Simulation summary

formula & space group & case & theory & result \\
\hline
LaAgSi & I4_1md & - & PET-OMAD-S (machine-learned potential) & lowest zone-center optical phonon frequency (negative if imaginary) 75.84 cm^-1 \\
MnCo2Pt & P4/mmm & - & SevenNet-l3i5 (machine-learned potential) & lowest zone-center optical phonon frequency (negative if imaginary) 49.30 cm^-1 \\
zircon-type LaVO4 & - & - & GGA-PBEsol & lowest zone-center optical phonon frequency (negative if imaginary) 82.39 cm^-1; orientation-averaged phonon thermal conductivity at 300 K 7.658 W/mK; lattice contribution to the thermal conductivity normal to the c axis at 300 K 6.742 W/mK; lattice contribution to the c-axis thermal conductivity at 300 K 9.492 W/mK; directionally averaged lattice thermal conductivity at 300 K without isotope scattering 7.665 W/mK \\
K2BaSnI6 & R3 & ε_[11-20] = -0.8%, uniaxial & r²SCAN & lowest zone-center optical phonon frequency (negative if imaginary) 27.89 cm^-1 \\